DFT results

Task: estimate the HSE06 result for an In-for-Ga substitution paired with the O self-interstitial in monoclinic gallium(III) oxide (charge -1, spin 1/2, on the Ga site with 6 O at a mean 2.00 Å, about C1 symmetry, nucleus: O with 2 Ga at 2.02 to 2.10 Å, 2 O at 2.15 to 2.16 Å and 1 In at 2.29 Å, part of the defect and with the most spin) (remark: this charge is never the stable one).
Answer: p-projected spin magnetization within the atom's PAW sphere 0.591 electrons

Task: estimate the HSE06 result for a F-for-O substitution paired with a La-for-Al substitution in corundum (aluminum oxide) (charge 0, spin 1/2, about C1 symmetry, nucleus: O with 4 Al at 1.87 to 2.01 Å, 2.01 Å from the atom with the most spin) (remark: this charge is never the stable one).
Answer: p-projected spin magnetization within the atom's PAW sphere 0.018 electrons